compound, symmetry, case, method, remark, result
oxidation of the Si-H bond of SiH(GeH3)2-H (SiGe cluster model) by H2O2(aq) with HF(aq), -, "3 additional explicit water molecules, 1 M preassociated etchant, stepwise oxidation", ωB97M-V/SMD//B3LYP-D4, this method missed its lab check; the change with temperature is unreliable, "Gibbs energy barrier at 80 °C (largest rise from the reactants or any minimum reached first) 154.5 kJ/mol; log10 of the Eyring rate per bond in s⁻¹ (80 °C, 1 mol/L of preassociated etchant) -10.0"
4H-SiC, -, "complex formed by a Mg-on-Si substitution and a B-on-Si substitution, 4H polytype, charge 0, spin 3/2, on the quasi-cubic site of Si and the quasi-cubic site of Si, about C1 symmetry, nucleus: B with 4 C at 1.67 to 1.77 Å, part of the defect, 1.67 Å from the atom with the most spin", DFT-HSE06, "the ground state is unsure; the sign means little, as η is near 1", quadrupole coupling eQVzz/h of ¹¹B 0.39 MHz; field-gradient asymmetry η 0.97
amorphous InGaZnO4 of low density (5.24 g/cm³), -, hydroxyl's H at interstitial H (charge -1; with two electrons trapped on metals), HSE06 on r²SCAN geometries, "such values missed their lab check, which had only other elements; a learned potential made the glass; some sites may ionize in a larger cell; some sites aren't minima in HSE06; most sites include a lasting rearrangement of the glass; most sites are probably less stable than at charge +1", size of the quadrupole coupling C_Q of ²H (mean over the 7 sites where its O is bonded to 1 In and 1 Zn) 0.291 MHz; size of the quadrupole coupling C_Q of ²H (mean over the 4 sites where its O is bonded to 1 In and 2 Zn) 0.277 MHz
bare monoclinic ZrO2(-111) slab, -, "one impact of a neutral 25 eV Ar atom, θ = 0°, aim point 0.1 Å from the topmost Zr atom, impact parameters 1.71 Å to O at the top and 0.10 Å to Zr at 0.9 Å below the top, T = 0 K, depth positive below the host's topmost atom and negative above", r²SCAN molecular dynamics, "one trajectory, not a mean", depth of the projectile (at 40.9 fs) -0.84 Å; depth of the projectile (at 55.2 fs) -1.54 Å; depth of the projectile (at 67.5 fs) -2.17 Å
OsSi, Pm-3m, "freestanding 1.46-nm-thick (110)-oriented thin film, thickness of 7 atomic planes", DFT-r2SCAN, -, density of states at the Fermi level 0.341 states/(eV atom)
reaction HfCp2(NH)Cl* → HfCp2(NH)* + Cl* on Hf/N-terminated HfN(100), -, -, RPBE//rev-vdW-DF2, "this method puts whole depositions too far uphill; an adsorbate's ring lies on the surface, and has nearly left its metal", reaction energy (each species adsorbed separately) -0.46 eV
Al7BN8, Cm, "Ag-on-Al substitution, ordered compound, not a random alloy, Wyckoff site 4b, 4 × N at d_avg = 1.90 Å", r²SCAN with HSE06 band edges, less sure for a partly filled d or f shell; may be too deep; a charge may not be stable; the host's gap may be too narrow, transition level above valence band (+2/+1) 0.99 eV; transition level below conduction band (+2/+1) 4.10 eV; transition level above valence band (+1/0) 1.06 eV; transition level below conduction band (+1/0) 4.02 eV
"hydroxylated wurtzite ZnO(0001), with 5.6 bridging OH per nm²", -, "N atom (bonded to 3 Si, and to Zn of the surface) of intact adsorbed trisilylamine, coverage 0.92 per nm²", r²SCAN on r²SCAN+rVV10 geometries, "the slab has an unscreened polarization field; at best metastable, as a reacted form is lower; a bond of the surface opens", "Bader charge of N (ground state) -2.22 e; Bader charge of N (with the core hole, counting its charge) -1.71 e; adsorbate's gain of Bader electrons with the core hole (which overstates the charge transfer) 0.29"
amorphous indium gallium oxide with an atomic In:Ga ratio of 1:1, -, "In atom (bonded to 5 O at 2.09 to 2.19 Å), no defects, quench #7", r²SCAN with semicore states, "such values missed their lab check, which had only other elements; a learned potential made the glass", quadrupole coupling C_Q of ¹¹⁵In 267 MHz
unpassivated (110) face of rutile-structured GeO2, -, "ordered monolayer of the thiol C8H18S (R-SH → RS* + H*, R = octyl, H* on a surface anion), 2.8 molecules per square nanometre, with 1 in the computational cell", rev-vdW-DF2, not checked against measurements; sensitive to the slab's thickness, "reaction energy per molecule (from the uncoated surface and the gas, negative if favourable) -2.06 eV; reaction energy per area (from the uncoated surface and the gas, negative if favourable) -5.8 eV/nm²"
MgZnSe2, P-4m2, "Hf on Zn's site, an ordered alloy", DD-RSH-CAM, -, zero phonon line (hole capture at charge +1) 2.36 eV; relaxation energy (hole capture at charge +1) 0.41 eV; mean phonon energy (hole capture at charge +1) 30 meV; lower bound on the Huang Rhys factor (hole capture at charge +1) 13.9; classical barrier to nonradiative capture (hole capture at charge +1) 2.30 eV; emission peak if radiative (hole capture at charge +1) 1.94 eV
"one S atom on free-standing monolayer 1H-MoS2 with two S vacancies, one in each face and as close as they can be", -, -, r²SCAN+rVV10, r2SCAN+rVV10 missed the one such barrier measured; bonds of the sheet break open; changing places with one of the sheet's atoms may be far easier, energy relative to the free atom (at the transition state for passing through) -3.30 eV; energy relative to an adatom on the pristine sheet (at the transition state for passing through) -1.30 eV